First-principles data

Crystal	System	Theory	Remark	Calculated energy band gap (counting any defect levels) [eV]
antipolar orthorhombic (Pbca) ZrO2 with Mg on 9.38% of the cation sites and compensating vacancies on 4.69% of the O sites	stress-free, one quasi-random Zr29Mg3O61 cell	r2SCAN meta-GGA	not checked against measurements	4.19